First-principles data

Crystal & Theory & Remark & Result \\
\hline
PbTi in contact with a-ZrO$_2$ & DFT (r2SCAN) & a learned potential made the glass; this method failed a lab check: effective work function on HfO₂ & eWF 3.89 eV \\
rhombohedral MgCN$_2$(01$\bar{1}$2)/rhombohedral Al$_2$O$_3$(01$\bar{1}$2) interface & r²SCAN+rVV10 & - & interfacial work of separation 0.942 J/m2; shortest interatomic distance across the interface 2.04 Å; potential step due to the interface dipole -0.664 eV \\
Zn$_x$Cd$_{1-x}$Se (x = 0.1875)/Hg$_{0.125}$Cd$_{0.5}$Mg$_{0.375}$S$_{0.4375}$Se$_{0.5625}$ heterojunction, coherently strained to (001)-oriented Zn$_{0.25}$Cd$_{0.75}$Se & HSE06+SOC & - & E$_c$(Hg$_{0.125}$Cd$_{0.5}$Mg$_{0.375}$S$_{0.4375}$Se$_{0.5625}$) - E$_c$(Zn$_{0.1875}$Cd$_{0.8125}$Se) 0.171 eV; E$_v$(Zn$_{0.1875}$Cd$_{0.8125}$Se) - E$_v$(Hg$_{0.125}$Cd$_{0.5}$Mg$_{0.375}$S$_{0.4375}$Se$_{0.5625}$) 0.310 eV; theoretical energy gap of Zn$_{0.1875}$Cd$_{0.8125}$Se 1.49 eV; theoretical energy gap of Hg$_{0.125}$Cd$_{0.5}$Mg$_{0.375}$S$_{0.4375}$Se$_{0.5625}$ 1.97 eV \\
rhombohedral AgScO$_2$(11$\bar{2}$0)/orthorhombic AlInN$_2$(010) [wurtzite (10-10)] interface, fit 3 & r²SCAN+rVV10 & - & interfacial work of separation 2.12 J/m2; shortest interatomic distance across the interface 2.08 Å; potential step due to the interface dipole -1.23 eV \\
Fm-3m Ag(111) on P63/mmc LiO(11-20), fit 3 & r²SCAN+rVV10 & this method failed a lab check: work of separation & interfacial work of separation 0.716 J/m2 \\
cubic Nb$_3$Sn(100) contact to cubic CsPbF$_3$(100) & r²SCAN+rVV10 with HSE06 band edges & this method failed a lab check: a barrier's change between two metals on one substrate & electron injection barrier 1.63 eV; hole injection barrier 1.13 eV \\
W(110) [Pm$\bar{3}$n]/tetragonal AlInAs$_2$(100) [zincblende (110)] interface & r²SCAN+rVV10 & - & shortest interatomic distance across the interface 2.56 Å; potential step due to the interface dipole -0.408 eV \\
cubic Rh(100)/tetragonal SrWO$_4$(001) interface & r²SCAN+rVV10 & - & shortest interatomic distance across the interface 2.04 Å; potential step due to the interface dipole 0.867 eV \\